DFT results

At the r2SCAN+rVV10 level, Al3CuMg in Pnma shows a theoretical energy band gap of 0.00 eV.
According to DFT-HSE06, AlCdAsSe in R3m has a theoretical energy band gap of 2.01 eV.
At the DFT-r2SCAN level, Ta5Rh in C2/m shows a theoretical energy band gap of 0.00 eV.
At the DFT-HSE06 level, Sc4YLa3O12 in Pm shows a theoretical energy band gap of 5.96 eV.
According to DFT-r2SCAN, Zr4BC3 in Pm-3m has a theoretical energy band gap of 0.00 eV.
According to r2SCAN+rVV10, Li4Hf3S8 in R-3m has a theoretical energy band gap of 0.97 eV.
At the DFT-HSE06 level, WCr7Ba24O48 in Cm shows a theoretical energy band gap of 1.88 eV.
According to r2SCAN+rVV10, UO2(C3H12N2)(SO4)2·H2O in P2/c has a theoretical energy band gap of 2.62 eV.